Q: What does r²SCAN give for NdTiTaO$_{6}$ [Pna2$_{1}$]?
A: The mean atomic volume is 12.3 Å³/atom.

Q: What does r²SCAN give for TaRe$_{2}$Mn [Fm$\bar{3}$m]?
A: The mean atomic volume is 15.1 Å³/atom.